Simulation summary

## Sc5AlSb6 (space group R3)
DFT (PBEsol) results
enthalpy of formation: -0.55 eV per atom

## W3TiV2C6 (space group P3m1)
DFT (r2SCAN) results
enthalpy of formation: -0.27 eV per atom

## Ti3Se (space group Cmcm)
r²SCAN+rVV10 results
enthalpy of formation: -0.74 eV per atom

## WAgPtNi (space group I-4m2)
DFT (PBEsol) results
enthalpy of formation: 0.20 eV per atom